DFT results

* Y$_2$ZrZn intermetallic [No. 123]: r²SCAN interband imaginary permittivity ε″ at 3 eV 14, interband imaginary permittivity ε″ at 5 eV 5.3
* scandium niobium carbide Sc$_{12}$NbC$_7$ [No. 148]: r²SCAN interband imaginary permittivity ε″ at 3 eV 7.0, interband imaginary permittivity ε″ at 5 eV 7.6
* BaLa$_2$In$_3$ intermetallic [No. 123]: r²SCAN interband imaginary permittivity ε″ at 3 eV 7.3, interband imaginary permittivity ε″ at 5 eV 5.6
* Ta6WMo5 [Immm]: r²SCAN interband imaginary permittivity ε″ at 3 eV 19, interband imaginary permittivity ε″ at 5 eV 19
* Y$_2$Rh$_4$Ga$_5$ intermetallic [No. 69]: r²SCAN interband imaginary permittivity ε″ at 0.5 eV 73, interband imaginary permittivity ε″ at 0.75 eV 43, interband imaginary permittivity ε″ at 1 eV 23, interband imaginary permittivity ε″ at 1.25 eV 22, interband imaginary permittivity ε″ at 1.5 eV 22, interband imaginary permittivity ε″ at 2 eV 17
* Ca$_2$PtBi intermetallic [No. 123]: r2SCAN+rVV10 interband imaginary permittivity ε″ at 3 eV 6.1, interband imaginary permittivity ε″ at 5 eV 5.3
* Sc3RuRh2Ga3 [P-62m]: r²SCAN interband imaginary permittivity ε″ at 3 eV 18, interband imaginary permittivity ε″ at 5 eV 9.9
* BaZn$_{13}$ intermetallic [No. 226]: r²SCAN interband imaginary permittivity ε″ at 0.5 eV 54, interband imaginary permittivity ε″ at 0.75 eV 56, interband imaginary permittivity ε″ at 1 eV 65, interband imaginary permittivity ε″ at 1.25 eV 57, interband imaginary permittivity ε″ at 1.5 eV 45, interband imaginary permittivity ε″ at 2 eV 38
* Ti3Fe2 [P4/mmm]: r²SCAN interband imaginary permittivity ε″ at 3 eV 30, interband imaginary permittivity ε″ at 5 eV 9.8
* scandium gallium silicide ScGaSi [No. 63]: r²SCAN interband imaginary permittivity ε″ at 0.5 eV 66, interband imaginary permittivity ε″ at 0.75 eV 54, interband imaginary permittivity ε″ at 1 eV 34, interband imaginary permittivity ε″ at 1.25 eV 27, interband imaginary permittivity ε″ at 1.5 eV 20, interband imaginary permittivity ε″ at 2 eV 22
* praseodymium gold phosphide Pr$_2$AuP$_3$ [No. 62]: r²SCAN interband imaginary permittivity ε″ at 0.5 eV 14, interband imaginary permittivity ε″ at 0.75 eV 15, interband imaginary permittivity ε″ at 1 eV 13, interband imaginary permittivity ε″ at 1.25 eV 12, interband imaginary permittivity ε″ at 1.5 eV 15, interband imaginary permittivity ε″ at 2 eV 15
* ScTi2V [P4/mmm]: r²SCAN interband imaginary permittivity ε″ at 0.5 eV 23, interband imaginary permittivity ε″ at 0.75 eV 30, interband imaginary permittivity ε″ at 1 eV 36, interband imaginary permittivity ε″ at 1.25 eV 30, interband imaginary permittivity ε″ at 1.5 eV 20, interband imaginary permittivity ε″ at 2 eV 20
* holmium telluride Ho$_2$Te$_5$ [No. 63]: r2SCAN+rVV10 interband imaginary permittivity ε″ at 0.5 eV 22, interband imaginary permittivity ε″ at 0.75 eV 16, interband imaginary permittivity ε″ at 1 eV 7.2, interband imaginary permittivity ε″ at 1.25 eV 5.0, interband imaginary permittivity ε″ at 1.5 eV 4.0, interband imaginary permittivity ε″ at 2 eV 2.9
* Sr$_2$Au$_7$In$_2$ intermetallic [No. 12]: r²SCAN interband imaginary permittivity ε″ at 3 eV 5.6, interband imaginary permittivity ε″ at 5 eV 4.8
* titanium ruthenium phosphide TiRu$_3$P$_2$ [No. 26]: r²SCAN interband imaginary permittivity ε″ at 0.5 eV 24, interband imaginary permittivity ε″ at 0.75 eV 27, interband imaginary permittivity ε″ at 1 eV 23, interband imaginary permittivity ε″ at 1.25 eV 31, interband imaginary permittivity ε″ at 1.5 eV 38, interband imaginary permittivity ε″ at 2 eV 34
* TaCuAu$_4$ intermetallic [No. 123]: r²SCAN interband imaginary permittivity ε″ at 0.5 eV 73, interband imaginary permittivity ε″ at 0.75 eV 67, interband imaginary permittivity ε″ at 1 eV 46, interband imaginary permittivity ε″ at 1.25 eV 27, interband imaginary permittivity ε″ at 1.5 eV 20, interband imaginary permittivity ε″ at 2 eV 13
* Sr$_2$Ag$_2$In intermetallic [No. 12]: r²SCAN interband imaginary permittivity ε″ at 3 eV 4.6, interband imaginary permittivity ε″ at 5 eV 3.5
* Li$_3$Pd$_2$Ga$_3$ intermetallic [No. 160]: r²SCAN interband imaginary permittivity ε″ at 3 eV 7.9, interband imaginary permittivity ε″ at 5 eV 4.5
* Mg$_5$RhAu$_2$ intermetallic [No. 55]: r²SCAN interband imaginary permittivity ε″ at 0.5 eV 106, interband imaginary permittivity ε″ at 0.75 eV 78, interband imaginary permittivity ε″ at 1 eV 57, interband imaginary permittivity ε″ at 1.25 eV 37, interband imaginary permittivity ε″ at 1.5 eV 26, interband imaginary permittivity ε″ at 2 eV 16
* LaPt$_2$In$_2$ intermetallic [No. 139]: r²SCAN interband imaginary permittivity ε″ at 3 eV 14, interband imaginary permittivity ε″ at 5 eV 7.2
* strontium ruthenium palladium arsenide SrRuPdAs$_2$ [No. 119]: r²SCAN interband imaginary permittivity ε″ at 3 eV 8.2, interband imaginary permittivity ε″ at 5 eV 6.3
* Ca$_3$Mg$_2$Pd$_4$ intermetallic [No. 12]: r²SCAN interband imaginary permittivity ε″ at 3 eV 6.6, interband imaginary permittivity ε″ at 5 eV 3.9
* La3Ir7Zn2 [R-3m]: r²SCAN interband imaginary permittivity ε″ at 0.5 eV 93, interband imaginary permittivity ε″ at 0.75 eV 70, interband imaginary permittivity ε″ at 1 eV 53, interband imaginary permittivity ε″ at 1.25 eV 48, interband imaginary permittivity ε″ at 1.5 eV 44, interband imaginary permittivity ε″ at 2 eV 26
* La$_3$Rh$_4$Ga$_4$ intermetallic [No. 217]: r²SCAN interband imaginary permittivity ε″ at 3 eV 11, interband imaginary permittivity ε″ at 5 eV 8.2
* Hg2HfCl5 [P-1]: r2SCAN+rVV10 interband imaginary permittivity ε″ at 0.5 eV 0.00, interband imaginary permittivity ε″ at 0.75 eV 0.00, interband imaginary permittivity ε″ at 1 eV 0.00, interband imaginary permittivity ε″ at 1.25 eV 0.00, interband imaginary permittivity ε″ at 1.5 eV 0.00, interband imaginary permittivity ε″ at 2 eV 0.34
* Hf$_6$ZnAl intermetallic [No. 123]: r²SCAN interband imaginary permittivity ε″ at 0.5 eV 70, interband imaginary permittivity ε″ at 0.75 eV 51, interband imaginary permittivity ε″ at 1 eV 53, interband imaginary permittivity ε″ at 1.25 eV 48, interband imaginary permittivity ε″ at 1.5 eV 34, interband imaginary permittivity ε″ at 2 eV 25
* Hf$_3$CuBi intermetallic [No. 12]: r²SCAN interband imaginary permittivity ε″ at 3 eV 14, interband imaginary permittivity ε″ at 5 eV 11
* barium gold arsenide Ba$_3$Au$_3$As$_2$ [No. 63]: r2SCAN+rVV10 interband imaginary permittivity ε″ at 0.5 eV 4.7, interband imaginary permittivity ε″ at 0.75 eV 12, interband imaginary permittivity ε″ at 1 eV 9.7, interband imaginary permittivity ε″ at 1.25 eV 6.7, interband imaginary permittivity ε″ at 1.5 eV 10, interband imaginary permittivity ε″ at 2 eV 13
* scandium osmium aluminum silicide Sc$_3$OsAl$_3$Si$_2$ [No. 189]: r²SCAN interband imaginary permittivity ε″ at 0.5 eV 20, interband imaginary permittivity ε″ at 0.75 eV 21, interband imaginary permittivity ε″ at 1 eV 21, interband imaginary permittivity ε″ at 1.25 eV 24, interband imaginary permittivity ε″ at 1.5 eV 18, interband imaginary permittivity ε″ at 2 eV 22
* lanthanum iridium zinc phosphide La$_2$Ir$_4$ZnP$_3$ [No. 115]: r²SCAN interband imaginary permittivity ε″ at 3 eV 15, interband imaginary permittivity ε″ at 5 eV 9.2
* ordered W$_{0.5}$Mo$_{0.5}$Cr [No. 225]: r²SCAN interband imaginary permittivity ε″ at 3 eV 27, interband imaginary permittivity ε″ at 5 eV 18
* Mg2Ga6Sn [Imm2]: r²SCAN interband imaginary permittivity ε″ at 0.5 eV 111, interband imaginary permittivity ε″ at 0.75 eV 83, interband imaginary permittivity ε″ at 1 eV 63, interband imaginary permittivity ε″ at 1.25 eV 48, interband imaginary permittivity ε″ at 1.5 eV 46, interband imaginary permittivity ε″ at 2 eV 33